First-principles data

Compound	Space group	Case	Theory	Remark	Result
antipolar Pbca-Hf$_{0.75}$Zr$_{0.25}$O$_2$ with 3.12% of the host cations replaced by calcium and 1.56% of the oxygen sites left vacant to compensate	-	zero pressure, one Hf$_{23}$Zr$_8$CaO$_{63}$ SQS	PBEsol	not checked against measurements	energy referenced to the polar Pca21 structure -15.1 meV per formula unit
dissociation step *CH$_3$C(O)$_2$CHC(C)O → *CH$_3$C(O)$_2$CHCO + *C on the (100) facet of Rh	-	-	optB88-vdW//rev-vdW-DF2	the same calculation in rev-vdW-DF2 missed its lab check	activation energy from the adsorbed reactant 0.88 eV
N$_2$ bound to hydroxylated monoclinic HfO$_2$(001), areal density of bridging OH 7.6/nm²	-	adsorbed without dissociation, 0.95/nm²	RPBE-D3//r2SCAN+rVV10	not checked against measurements	E$_{ads}$ (negative for stable adsorption) -0.12 eV
monoclinic (P21/c) HfO2 with Gd on 12.5% of the cation sites and F on 6.25% of the anion sites	-	stress-free, one quasi-random Hf28Gd4O60F4 cell	r2SCAN+rVV10	-	monoclinic cell angle 99.1 degrees; unit-cell volume per cation site 35.37 Å³
InGaZnO4	P2/m	Mg on Zn's site next to a vacancy of In, with its cations ordered, on the In site with 6 O neighbours at a mean 2.19 Å, net spin 2 μB at charge -1 and 1 μB at charge -2	HISS	the same atoms are lower as another defect; such barriers missed their lab check, and real ones can be far lower	classical electron-capture energy barrier from the crossing of the configuration-coordinate curves, initial charge -1 0.12 eV; E$_b$ (Marcus), electron capture, q = -1 0.14 eV; hole capture barrier from Marcus theory (initial charge state -2) 0.05 eV
clean (100) surface of TiN	-	C atom (in C9H24N3Zr; bonded to 2 H, N and C; C-N 1.45 Å, C-C 1.53 Å; one of 2 alike) of the adsorbed product of the step Zr(NEtMe)4 → Zr(NEtMe)3* + NEtMe*, at a coverage of 0.86/nm²	r2SCAN+rVV10	the product may have lower forms	bond length d(C-H) 1.10 angstrom; height above the topmost non-hydrogen atom of the adsorbate-free surface 3.4 angstrom
interstitial N$_2$ in a-In$_2$O$_3$	-	-	HISS	a learned potential made the glass; not checked against measurements; a lower hop is often missed; one hop doesn't show how mobile it is; the sites that gave a value needn't be typical	site-to-site standard deviation of the lowest activation energy for a single N$_2$ hop (sites beside voids, charge 0) 0.59 eV
Mg on 1L 1T-HfS$_2$ (one adsorbed atom)	-	-	r2SCAN+rVV10	may depend on the cell and k-mesh	minimum adatom–S distance in the ground-state adsorption geometry 2.35 angstrom; Δz from the clean surface's topmost atom, at the most stable binding site 1.08 angstrom; net atomic charge from Bader analysis at the most stable site 1.68 e; magnitude of the adatom's Hirshfeld magnetic moment (spin only) at the lowest-energy site 0.01 μ_B
amorphous Ga2O3	-	one N2 molecule, at one cell's lowest site, centred 0.77 Å from the nearest atom of the undisturbed glass, closest contact N to O 2.48 Å, at rest	r2SCAN+rVV10	a learned potential made the glass; bonds of the glass change	highest harmonic normal-mode frequency of the gas species with the glass network fixed 2460 cm⁻¹; rigid-host harmonic frequency ω of guest mode 2 (in descending order of frequency) 300 cm⁻¹; harmonic vibrational frequency of the guest's 3rd highest mode with the glass atoms frozen 270 cm⁻¹; harmonic vibrational frequency of the guest's 4th highest mode with the glass atoms frozen 220 cm⁻¹; harmonic vibrational frequency of the guest's 5th highest mode with the glass atoms frozen 170 cm⁻¹; harmonic vibrational frequency of the guest's 6th highest mode with the glass atoms frozen 120 cm⁻¹
In-Ga-Zn oxide (amorphous, 10:1:1 metal atomic ratio)	-	O atom (bonded to 2 In and 1 Zn; 3.30 Å from the defect) at an O vacancy holding one H (charge -1; as H on metal; the missing O was bonded to 3 In and 1 Zn; nearest metals In at 2.1 Å, In at 2.1 Å, Zn at 2.2 Å, In at 2.6 Å and Zn at 3.7 Å)	r2SCAN	such values missed their lab check; a learned potential made the glass; it may ionize in a larger cell; metals trap two of the electrons, and in HSE06 such forms are almost never as stable as charge +1	¹⁷O quadrupole coupling C_Q (eQV_zz/h) -5.21 MHz; EFG asymmetry parameter η 0.73
HBr adsorbed on bare anatase TiO2(001)	-	coverage 0.78 per nm², intact	r2SCAN+rVV10	the real surface's reconstruction is left out; the surface is metastable, as it has a lower form; at best metastable, as a reacted form is lower in r2SCAN+rVV10; a bond of the surface opens	shortest adsorbate–surface Br–Ti distance 2.74 angstrom; largest change in Br–H bond distance upon adsorption 0.020 angstrom
alpha-quartz SiO$_2$	P3$_2$21, No. 154	($\mathrm{Al_{Si}}$ + $\mathrm{Li_{i}}$) complex, charge +1, spin 1/2, about C1 symmetry, nucleus: Li with 4 O at 1.93 to 2.00 Å, 1 Al at 2.58 Å and 1 Si at 2.59 Å, part of the defect, 3.8 Å from the atom with the most spin	HSE06	HSE06, which gave the structure, may spread the hole too far	⁷Li principal hyperfine coupling constant of smallest magnitude 0.59 MHz; intermediate-magnitude principal component of the ⁷Li HFC tensor -0.76 MHz; ⁷Li principal hyperfine coupling constant of largest magnitude -1.20 MHz
gaseous SnH2Me2	-	name: dihydridodimethyltin	binary-encounter-Bethe (BEB) theory on G0W0 levels//ωB97X-D3(BJ)	this method missed its lab check	peak value of the total electron ionisation cross-section Q$_{ion}$ 11.5 Å²
isolated Cu adatom on Cu(100) with 0.25 ML of Sn substituted into the surface layer	-	-	transition-state theory on RPBE with r2SCAN+rVV10's prefactor	not checked against measurements; the adatom is partly embedded, or the surface buckles under it; the added element's arrangement is assumed; the prefactor is assumed, and may be tenfold off	rate per path of the adatom exchange mechanism with a surface-layer atom at 25 °C 4e+07 s⁻¹; rate per path of the adatom exchange mechanism with a surface-layer atom at 100 °C 4.4e+08 s⁻¹; rate per path of the adatom exchange mechanism with a surface-layer atom at 250 °C 6.8e+09 s⁻¹; rate per path of the adatom exchange mechanism with a surface-layer atom at 400 °C 3.1e+10 s⁻¹
O-deficient site (V_O) with 2 F added, close to the a-HfO$_2$/a-InGaZnO$_4$ interface	-	depth in a-InGaZnO$_4$ = 2.0 Å, relative to interface 2	HISS	one site in one model; a nearby site is lower; a lower state of another sort isn't counted; a lower structure may be missing; the defect moves or rebonds away from this site; not checked against measurements	total binding energy with respect to 2 isolated F atoms (positive = stable), with the charge state held at +2 6.74 eV; total binding energy with respect to 2 isolated F atoms (positive = stable), Fermi level at the a-InGaZnO$_4$ valence band edge 6.74 eV; binding energy of 2 F relative to free atoms (positive = bound), with the Fermi level at midgap of amorphous InGaZnO$_4$ 6.74 eV
the reaction CH3CH(CH3)NH* → CH3CH(CH3)N* + H* on Al-terminated NiAl(100)	-	-	r2SCAN+rVV10//rev-vdW-DF2	not checked against measurements	surface reaction energy ΔE, each adsorbate in its own cell 0.36 eV
amorphous InZnO_x (In/Zn = 1/5)	-	Zn atom (bonded to 4 O; 2.41 Å from the defect) at interstitial H (charge -1; as a hydroxyl; nearest metals Zn at 2.4 Å, Zn at 2.6 Å, Zn at 2.7 Å, Zn at 2.9 Å and Zn at 3.0 Å)	r2SCAN	not checked against measurements; a learned potential made the glass; it may ionize in a larger cell; metals trap two of the electrons, and in HSE06 such forms are almost never as stable as charge +1; without the cell's charged background, about 0.2 eV higher per unit of positive charge; with the core hole its sign may differ	Zn 1s binding energy shift in the initial-state approximation, relative to the Zn mean in the pristine film 0.26 eV; initial-state Zn 1s core-level shift (CLS) from the same atom's binding energy in the pristine structure -0.02 eV
AlN(10$\bar{1}$0) slab with a single H adsorbed on every top-layer N and a single OH on every top-layer Al	-	band of the Al-O stretch of OH bonded to Al and Hf (one mode per cell) at the reacting site after the step O-H* + HfCl4 → O-HfCl3* + HCl, 0.9 nm² per periodic cell	PBEsol	the product may have lower forms	harmonic frequency 698 cm⁻¹
gaseous WF5(NCO)	-	name: pentafluoro(isocyanato)tungsten	G0W0@ωB97X-D3(BJ)//ωB97X-D3(BJ)	not checked against measurements	electron binding energy of occupied level 13, numbered downward from the highest with degenerate levels taken together 35.4 eV; electron binding energy of occupied level 14, numbered downward from the highest with degenerate levels taken together 36.9 eV; electron binding energy of occupied level 15, numbered downward from the highest with degenerate levels taken together 37.7 eV
diamond (C)	-	$\mathrm{Fe_{i}}$, defects of charge +2, ignoring scattering from mobile carriers	PBEsol (partly with r2SCAN force constants) + T-matrix and Boltzmann transport	the same calculation in r2SCAN missed its lab check on dopants that give free carriers; from a small supercell, whose images affect the defect strongly	concentration of defects at which the phonon thermal conductivity at 300 K falls by 10% 7.7e+17 cm^-3; concentration of defects at which the phonon thermal conductivity at 300 K falls by 50% 9.8e+18 cm^-3
SiClF$_2$* dissociation to SiF$_2$* + Cl* on the Ti$_5$Si$_3$(0001) surface exposing both Si and Ti	-	-	harmonic transition-state theory on r2SCAN+rVV10//rev-vdW-DF2	the same calculation in rev-vdW-DF2 missed its lab check on barriers; run without spin, with rev-vdW-DF2's change with spin added; the program warned about an electronic state	log10 of the forward rate coefficient in s⁻¹ at 200 °C 3.8; log10 of the forward rate coefficient in s⁻¹ at 300 °C 5.3; log10 of the forward rate coefficient in s⁻¹ at 400 °C 6.4; 300 °C reverse rate constant per site at unit coverages, log10(k/s⁻¹) -5.2
Si–N bond-breaking reaction of the SiCN model cluster Si(CH$_3$)$_3$-NHSiH$_3$ with HF and HCl in water	-	adduct-free direct pathway, 1 M etchant as a preformed complex, 3 added explicit waters	PBE0-D3(BJ)/SMD//B3LYP-D4	this method missed its lab check; ωB97M-V's Si-N barriers are far below those from measured etch rates	ΔG‡(25 °C, largest rise from reactants or any earlier minimum) 45.1 kJ mol⁻¹; log10(k$_{Eyring}$/s⁻¹) per bond at 25 °C with 1 mol/L pre-associated etchant 4.9
baddeleyite (ZrO$_2$)	-	($\mathrm{F_{O}}$ + $\mathrm{Y_{Zr}}$) complex, ground-state configuration in each charge state	HSEsol	not checked against measurements	Ω$_{rel}$ at q = 0 6.3 Å³; formation energy sensitivity to equibiaxial tensile strain in the (001) plane for the defect with charge 0, ∂E$_{form}$/∂ε -96 meV/%; strain derivative of the defect formation energy under uniaxial tension along [100], charge state 0 -41 meV/%
SiO2 on 4H-SiC(1-100)	-	interstitial C (charge -1; spin moment 1 μB; 1.1 Å into the amorphous SiO2 from the interface; nearest its centre are C at 0.0 Å, O at 1.2 Å and C at 1.5 Å) in a stack	PBEsol on HSE06 geometries	atoms' shifts narrowly missed their lab check; one small model of the interface; includes a wider rearrangement of the stack; atoms move off their sites	initial-state O 1s XPS shift produced by the defect at a single atomic site 2.9 Å from its center -0.49 eV; change in Si 2p binding energy on introducing the defect (initial-state model, single atom, lower in value of 2 kinds of site 3.2 Å from the defect centre) -0.57 eV; defect-induced Si 2p BE shift without final-state effects (one atom 3.2 Å from the defect center, higher signed value of the 2 site types there) -0.35 eV; initial-state O 1s XPS shift produced by the defect at a single atomic site 3.3 Å from its center -0.40 eV; initial-state ΔBE(C 1s) due to the defect (single atom, 3rd highest ΔBE of 3 site types 3.4 Å from defect center) -0.64 eV; initial-state C 1s core-level shift (CLS) in binding energy due to the defect for a single atom at 3.4 Å from its centre (2nd highest in value of 3 inequivalent sites there) -0.44 eV
α-quartz GeO2	P3121	Ti on Ge's site, net spin 1 μB at charge +1 and 0 μB at charge 0	HISS	the same atoms are lower as another defect; the carrier changes its orbital on the way; such barriers missed their lab check, and real ones can be far lower	hole capture barrier from Marcus theory (initial charge state 0) 0.06 eV
the reaction CH2C(O)O* + O* → CHC(O)O* + OH* on Pt(111)	-	-	rev-vdW-DF2	-	carbon-hydrogen distance in the activated complex (bond being broken) 1.34 angstrom; H···O distance in the TS geometry (bond making) 1.25 angstrom; abs(ν$_{imag}$) at the TS, rigid slab 1292 cm⁻¹; net Bader charge of the adsorbate at the transition state -0.95 e; zero-point energy correction to the forward activation energy -0.16 eV
amorphous ZrO2 on amorphous SiO2	-	Si atom (bonded to 4 O at 1.57 to 1.73 Å; 2.2 Å from the defect's centre; 1.5 Å into the amorphous SiO2 from the interface) at an O vacancy (charge +2; 3.1 Å into the amorphous SiO2 from the interface) in a stack	HSE06	one small model of the interface	Si IAO charge (ground state) 1.79 e
interstitial H near the interface of Al2O3 on As-terminated GaAs(001)	-	8.8 Å into the GaAs from interface 1, the upper As-terminated (001) face of GaAs against Al2O3, bonded to 1 As + 1 Ga at charge +1, bonded to 1 Ga at charge -1	TASK	one site in one model; the same calculation in HSE06 missed its lab check	thermodynamic charge transition level ε(+1/-1) referenced to the GaAs valence band maximum 0.72 eV
CH$_3$O(ads) on PhEt/Mo(321) (PhEt coverage 1.2 nm⁻²)	-	1.67 nm² cell, PhEt: ethylbenzene	r2SCAN+rVV10//rev-vdW-DF2	the same calculation in rev-vdW-DF2 missed its lab check on clean surfaces	formation energy w.r.t. CH$_4$(g) + H$_2$O(g) + H$_2$(g) -0.86 eV
diamond cubic Si	Fd-3m	Au on Si's site next to Te on Si's site, charge -1, atom: Te with 3 Si at 2.57 Å and 1 Au at 2.71 Å, part of the defect	r2SCAN ΔSCF	such values missed their lab check, which had only other elements; one k-point can split like atoms by about 0.3 eV	Te 3d XPS chemical shift vs. Te on the Si site (q = +2) -1.40 eV; initial-state contribution to the Te 3d core-level shift relative to substitutional Te on the Si site in charge state +2 -1.45 eV; final-state screening term in ΔE$_B$(Te 3d) relative to Te_Si(q = +2) 0.05 eV
MeOH adsorbed on GaAs(110), with one OH on each top Ga and one H on each top As	-	coverage 0.74 per nm², intact	RPBE-D3//r2SCAN+rVV10	not checked against measurements; the surface is metastable, as it has a lower form	E$_{ads}$ (negative for stable adsorption) -0.67 eV
protolytic elimination of CH$_4$ from AlH(CH$_3$)I + HI to form AlHI$_2$ in the gas phase	-	-	transition-state theory with Eckart tunneling on PBE0-D3(BJ)//ωB97X-D3(BJ)	the same calculation in ωB97M-V missed its lab check on rates	common logarithm of the high-pressure limiting rate coefficient in cm³ molecule⁻¹ s⁻¹ at 100 °C -13.9; common logarithm of the high-pressure limiting rate coefficient in cm³ molecule⁻¹ s⁻¹ at 200 °C -13.8; common logarithm of the high-pressure limiting rate coefficient in cm³ molecule⁻¹ s⁻¹ at 300 °C -13.7; common logarithm of the high-pressure limiting rate coefficient in cm³ molecule⁻¹ s⁻¹ at 400 °C -13.6